{"compound": "Mg2ZnO3", "system": "(10-10) film, about 10 Å thick ({211} on the underlying cubic axes), with Ca for the outermost Mg", "method": "HSE06@PBE", "electron affinity [eV]": 2.10}
{"compound": "wurtzite GaP", "space_group": "P63mc", "system": "(10-10) slab, 13.3 Å film", "method": "revPBE", "electron affinity [eV]": 3.73, "measured": "GaP (cubic, F-43m): electron affinity 4 eV"}
{"compound": "ScYN2", "space_group": "P4/mmm", "system": "(110) surface, 4.7 Å film", "method": "PBE", "electron affinity [eV]": 2.43}
{"compound": "gallium selenide (GaSe)", "space_group": "P-6m2", "system": "two-dimensional crystal, 3 layers", "method": "MS2", "electron affinity [eV]": 3.83, "measured": "GaSe (phase not stated): electron affinity 3.35 eV"}
{"compound": "TiO2(B)", "space_group": "C2/m", "system": "(100) surface, 17.3 Å film", "method": "PBE+U", "electron affinity [eV]": 4.27, "measured": "TiO2 (phase not stated): electron affinity 4.2 eV (approximate, solar cell photoanode)"}
{"compound": "HfZrP2ICl", "system": "two-dimensional crystal", "method": "PBEsol", "electron affinity [eV]": 4.52}
{"compound": "wurtzite InAs", "space_group": "P63mc", "system": "(10-10) slab, 7.4 Å film", "method": "PBE", "electron affinity [eV]": 3.97, "measured": "InAs (F-43m): electron affinity 4.9 eV (300 K)"}
{"compound": "ordered ZnS0.5Se0.5", "space_group": "R3m", "system": "(11-20) slab, 3.9 Å film", "method": "HSE06@PBE", "electron affinity [eV]": 2.98}
{"compound": "W3SSe5", "system": "two-dimensional crystal", "method": "HSEsol", "remark": "doubtful", "electron affinity [eV]": 3.44}
{"compound": "CaRuO3", "space_group": "Pnma", "system": "(100) surface, 5.5 Å film", "method": "r²SCAN", "electron affinity [eV]": 4.30}
{"compound": "scandium yttrium aluminum nitride (ScYAlN3)", "space_group": "P3m1", "system": "(11-20) slab, 4.7 Å film", "method": "PBEsol", "electron affinity [eV]": 2.86}
{"compound": "ordered Ga0.5Al1.5S3", "space_group": "Cm", "system": "(0 1 0) slab, 3.6 Å film", "method": "vdW-DF", "electron affinity [eV]": 3.85}
{"compound": "β-Sn3N4", "system": "(0001) slab, 3.4 Å film", "method": "HSE06", "electron affinity [eV]": 4.56}
{"compound": "In2SeS", "space_group": "C2/m", "system": "sheet, 1 layer", "method": "LAK", "electron affinity [eV]": 3.59}
{"compound": "Rb2O", "space_group": "R-3m", "system": "(11-20) surface, 10.7 Å film", "method": "BLYP", "electron affinity [eV]": 1.68}
{"compound": "cubic diamond (C)", "system": "(1 1 1) slab, 4.1 Å film, hydrogen-capped", "method": "PBE", "electron affinity [eV]": 1.07}
{"compound": "sodium rhenium iodide (Na2ReI6)", "space_group": "R-3", "system": "two-dimensional crystal, 2 layers", "method": "LDA", "electron affinity [eV]": 5.50}
{"compound": "ordered In0.5Ga0.5S", "space_group": "P-3m1", "system": "two-dimensional crystal, 3 layers", "method": "PBE+D3(BJ)", "remark": "doubtful", "electron affinity [eV]": 4.57}
{"compound": "potassium magnesium arsenide (KMgAs)", "space_group": "P4/nmm", "system": "(1 0 0) slab, 6.9 Å film", "method": "RPBE", "electron affinity [eV]": 2.54}
{"compound": "GaAlPSb", "space_group": "R3m", "system": "(11-20) slab, 8.2 Å film", "method": "PBE0@PBE", "electron affinity [eV]": 3.58}
{"compound": "ordered GaTe0.5Se0.5", "space_group": "R3m", "system": "two-dimensional crystal, 1 layer", "method": "LDA", "remark": "doubtful", "electron affinity [eV]": 3.98}
{"compound": "Ga5PAs2Sb2", "space_group": "R3m", "system": "(11-20) slab, 8.2 Å film", "method": "LAK", "electron affinity [eV]": 3.86}
{"compound": "SnGePI", "system": "two-dimensional crystal", "method": "HSEsol", "electron affinity [eV]": 4.02}
{"compound": "ordered Hf0.5Ti0.5O2", "space_group": "Pc", "system": "(0 1 0) slab, 5.0 Å film", "method": "vdW-DF-cx", "electron affinity [eV]": 4.49}